DFT results

[r2SCAN+rVV10] unsupported (112) nanosheet comprising 8 cationic layers of t-Hf0.5Zr0.5O2 (P42/nmc), indices defined for lattice constants 3.6, 3.6, 5.2 Å, hafnium and zirconium occupying alternate planes, double-sided adsorption with 1 HCl per side in a 37 Å² cell (remark: not checked against measurements; it may have no barrier to the lower form; sensitive to the arrangement of H; only metastable): effective coordination number (ECoN) of cation layer 7 from the higher-vacuum-level surface = 6.1, effective coordination number (ECoN) of cation layer 8 from the higher-vacuum-level surface = 5.6